Q: What does PET-MAD-S 1.6 (machine-learned potential) give for cubic As3In4N [No. 215]?
A: The ΔE_mix vs. F-43m InN and F-43m InAs is 120.8 meV atom⁻¹.

Q: What does HSE06 give for a neutral O vacancy (site 5 of 8) in MgZnO2 [Cm] (32-atom cell)?
A: The calculated maximum gap around the Fermi energy is 2.565 eV and the calculated highest occupied to lowest unoccupied eigenvalue gap is 2.565 eV.
As measured, Mg0.5Zn0.5O (alloy) has a band gap of 4.5 eV (film).

Q: What does r²SCAN give for K2SiO3 [Cmcm]?
A: The ΔE_f is -2.45 eV atom⁻¹.
As measured, K2SiO3 (phase not stated) has a formation enthalpy of -365.9 kcal/mol (298 K).

Task: estimate the PBE result for the (100) surface of NbAs2 [C2/m] (16.4 Å film).
Answer: E_vac − E_F 4.65 eV